DFT results

* reaction Ru(acac)2(CO)* → Ru(acac)(CO)* + acac* on Al/Ru-terminated RuAl(110), acac: acetylacetonate: rev-vdW-DF2 ruthenium-oxygen distance in the activated complex (bond being broken) 2.98 Å, TS imaginary mode frequency with a frozen slab (absolute value) 78 cm^-1, total net Bader charge of the adsorbed species in the TS geometry -2.63 e, zero-point energy correction to the forward activation energy -0.02 eV